* orthorhombic AlNi4Sc (Cmmm, orthorhombic): vdW-DF3-opt1 density of states within about 0.4 eV of the Fermi level 0.667 states/eV per atom
* monoclinic AlCa2Sn3 (Cm, monoclinic): LDA formation energy -0.50 eV/atom